Simulation summary

[r2SCAN+rVV10] ZrTe2 (P63mc): D_calc = 6.13 g/cc, E_compound − E_competing phases = -68 meV atom⁻¹, energy of cohesion = 4.72 eV/atom, DOS(EF) = 0.20 per eV per atom [observed: ZrTe2 (P-3m1): density 6.38 g/cm³, cohesive energy 4.58 eV per atom (heats of formation)]